Calculated properties

* ScBr3* dissociation to ScBr2* and Br* on the Al/Sc-terminated Al3Sc(111) surface with 10.3 preadsorbed Sc atoms per nm², 1.16 nm² surface supercell: harmonic transition-state theory on r2SCAN+rVV10//rev-vdW-DF2 (remark: the same calculation in rev-vdW-DF2 missed its lab check on clean surfaces' barriers; may be too fast, as any rise to the separated fragments isn't counted) common logarithm of the reaction probability per molecule striking the surface from the gas at 300 °C 0.0